When a Cu-for-Zr substitution in polar orthorhombic zirconium(IV) oxide is calculated with HSE06, the nearest-neighbor Cu-O distance (charge state +4) is 1.78 Å, the displacement of Cu from the lattice site in charge state +4 is 1.09 Å, the nearest-neighbor Cu-O distance (charge state +3) is 1.79 Å, the displacement of Cu from the lattice site in charge state +3 is 1.01 Å, the nearest-neighbor Cu-O distance (charge state +1) is 1.90 Å and the displacement of Cu from the lattice site in charge state +1 is 0.47 Å.